DFT results

| crystal | space group | system | functional | remark | mean density of states in a window of roughly ±0.4 eV centred on E_F [states/eV per atom] |
|---|---|---|---|---|---|
| Sr2Zn4In3Ge | C222 | Ga substituting for Zn (site 2 of 3), 1 in 12 | HSE06 | - | 0.297 |
| Ta5Nb3C2N2 | P3m1 | - | HISS | - | 0.318 |
| Mg2PdGa8 | Cmmm | Pb incorporated on the Ga sublattice (Pb_Ga) (site 1 of 3), 1 in 24 | r²SCAN | doubtful: it relaxed to a cell whose proportions differ from the given one's by over 8% | 0.311 |
| ZrAuGe2 | C2/m | Cd substituting for Au, 1 in 8 | PBEsol | - | 0.416 |